First-principles data

Task: estimate the PBEsol ΔSCF on r²SCAN+rVV10 geometries result for a surface Ir atom (bonded to 9 Ir, and to F of the adsorbate; 1.2 Å below the adsorbate-free surface's top heavy atom; one of 3 alike) beside reacted ClF3 (split into Cl (on Ir) and 3 × F (on Ir)) on 0.25 ML O(fcc)/Ir(111)-(2×2) (coverage = 0.98/nm2) (remark: its lab check passed, but had no case like this; other products may be lower).
Answer: Ir 4f7/2 BE (vs. E_F, one-point calibration to experiment) 60.83 eV and ΔBE(Ir 4f7/2) vs. the substrate peak 0.02 eV